Within DFT (r2SCAN), molybdenum substituting for tantalum in Ta2O5 (Cmmm, orthorhombic) (site fraction 1/8) (remark: doubtful: differences from other cells or methods may come from unequal k-meshes, smearings or other settings) is found to have a largest local magnetic moment (spin contribution) of 0.420 μB.